compound	case	functional	remark	result
reaction O2* → 2 O* on Si-terminated HfSi(210) (axes b < c < a)	-	optB88-vdW//rev-vdW-DF2	the same calculation in rev-vdW-DF2 missed its lab check; it probably has a faster way to split; the saddle is mainly another motion than the bond's breaking	activation barrier from the adsorbed reactant 0.06 eV; energy of the transition state relative to the gas-phase reactant -2.91 eV
isolated Al_ad on Au(111) (biaxial tension, ε = 3%)	-	transition-state theory on PBEsol with r2SCAN+rVV10's prefactor	not checked against measurements; the adatom is metastable, as it's lower once it enters or rearranges the surface; only a scale, as the barrier is under 3 kT	rate per path of hopping in the easiest direction (250 °C) 3.9e+11 s⁻¹; rate per path of hopping in the easiest direction (400 °C) 7.1e+11 s⁻¹
an N vacancy with added O near the interface of Si3N4 on the polar faces of GaN	1.5 Å into the amorphous Si3N4 from interface 1, the Ga face, (0001), of GaN against Si3N4	HISS	one site in one model; the defect moves or rebonds away from this site; the same calculation in HSE06 missed its lab check	transition level above valence band of GaN (+1/-1) 3.12 eV
Ti(0001) clean surface	reaction SiH4 → SiH3* + H* (dissociative adsorption), 1.19 nm² supercell	rev-vdW-DF2//r2SCAN+rVV10	not checked against measurements; its electronic state is in doubt; r2SCAN+rVV10's magnetism here may be an artefact	reaction energy (from the separated reactants to the product, at the best site found) -2.77 eV